Calculated properties

## ordered Sc3In1.5Al0.5 (P2_1/m)
r2SCAN meta-GGA results
formation enthalpy: -0.44 eV/atom

## FePdAu (I4mm)
r2SCAN meta-GGA results
formation enthalpy: -0.07 eV/atom